First-principles data

Task: estimate the a collision-limit estimate on ωB97M(2)//PBE0-D3(BJ) result for the gas-phase reaction InMe2(OiPr) → InMe2 + OiPr (remark: not checked against measurements).
Answer: log₁₀ of the upper-bound high-pressure-limit rate coefficient in s⁻¹ at 200 °C -19.0, log₁₀ of the upper-bound high-pressure-limit rate coefficient in s⁻¹ at 300 °C -12.3 and log₁₀ of the upper-bound high-pressure-limit rate coefficient in s⁻¹ at 400 °C -7.6

Q: What does a collision-limit estimate on r2SCAN-D4//PBE0-D3(BJ) give for the gas-phase reaction Si(NMe2)3(NEtMe) → Si(NMe2)2(NEtMe) + NMe2 (remark: not checked against measurements)?
A: The log₁₀ of the upper-bound high-pressure-limit rate coefficient in s⁻¹ at 200 °C is -20.2, the log₁₀ of the upper-bound high-pressure-limit rate coefficient in s⁻¹ at 300 °C is -13.0 and the log₁₀ of the upper-bound high-pressure-limit rate coefficient in s⁻¹ at 400 °C is -8.1.

Task: estimate the a collision-limit estimate on ωB97M(2)//PBE0-D3(BJ) result for the gas-phase reaction Y(dmp)3 → Y(dmp)2 + dmp (dmp: 3-dimethylaminopropyl) (remark: not checked against measurements; the functionals disagree widely).
Answer: log₁₀ of the upper-bound high-pressure-limit rate coefficient in s⁻¹ at 200 °C -16.2, log₁₀ of the upper-bound high-pressure-limit rate coefficient in s⁻¹ at 300 °C -9.5 and log₁₀ of the upper-bound high-pressure-limit rate coefficient in s⁻¹ at 400 °C -4.9

Task: estimate the a collision-limit estimate on ωB97M(2)//PBE0-D3(BJ) result for the gas-phase reaction AlCl3 → AlCl2 + Cl (remark: not checked against measurements).
Answer: log₁₀ of the upper-bound high-pressure-limit rate coefficient in s⁻¹ at 200 °C -35.6, log₁₀ of the upper-bound high-pressure-limit rate coefficient in s⁻¹ at 300 °C -26.4 and log₁₀ of the upper-bound high-pressure-limit rate coefficient in s⁻¹ at 400 °C -19.9